trigonal AlFS (P3m1); PET-MAD-S 1.6+D3(BJ) (machine-learned potential); volume 18.7 Å³/atom
CuNi2Al3 (P4/mmm); GGA-PBEsol (remark: without LO-TO splitting); highest zone-center phonon frequency 363 cm-1
Ga7AlN5As3 (P3m1), -4.5% biaxial strain in the (0001) plane, other dimensions held; GGA-PBEsol (remark: without LO-TO splitting); highest zone-center phonon frequency 644 cm-1
cubic Ag₃Ga (Pm3̄m), -1.6% biaxial strain in the (111) plane; rSCAN; density of states within about 0.2 eV of the Fermi level 0.298 states/eV per atom; mean Fermi velocity 11.90 10⁵ m/s
CsCl-type InPd, +1% biaxial strain in the (111) plane; GGA-PBEsol; density of states within about 0.2 eV of the Fermi level 0.354 states/eV per atom; mean Fermi velocity 9.875 10⁵ m/s; energy relative to the unstrained cell 1.743 meV/atom; mean in-plane stress, positive in tension 1.935 GPa
Bi4S3OCl4 (P3m1); rVV10; elastic constant C13 16.03 GPa; elastic constant C33 23.74 GPa; elastic constant C44 9.11 GPa; Poisson's ratio (Hill average) 0.297
cubic Co₂SnTi (Fm3̄m), on the lattice of HfCo2Sn; PBEsol+DMFT; calculated band gap 0.00 eV
cubic CaCuYZn (F4̄3m); PBEsol+SOC; density of states within about 0.2 eV of the Fermi level 0.622 states/eV per atom; mean Fermi velocity 4.625 10⁵ m/s
monoclinic ordered In₀.₅Al₀.₅S₀.₅Te₀.₅ (Pm), +1% biaxial strain in the (001) plane; WC; calculated band gap 0.84 eV
orthorhombic Bi₄La₃Y (Cmmm), +6.75% shear strain between [100] and [001]; BEEF-vdW; density of states within about 0.2 eV of the Fermi level 0.129 states/eV per atom; energy relative to the unstrained cell 26.16 meV/atom; shear stress 3.443 GPa
LaPt2CuSi2 (P-3m1); r²SCAN; calculated band gap 0.00 eV
tetragonal Al₃Co₂Ru (P4/mmm); MACE-MPA-0 (machine-learned potential); lowest optical phonon at the zone centre (negative if imaginary) 131.2 cm⁻¹